DFT results

Crystal & System & Functional & Remark & Stable charge across the gap of amorphous InGa3Zn2O8 [e] \\
\hline
near-interfacial H_i defect in an a-Al₂O₃/a-InGa₃Zn₂O₈ stack & site in a-InGa₃Zn₂O₈ at 3.0 Å from interface no. 2, bound to 1 O in the +1 state and to 1 Ga plus 1 In in the -1 state & r²SCAN & one site in one model; shallow levels aren't counted; its depth differs with its charge & 1 \\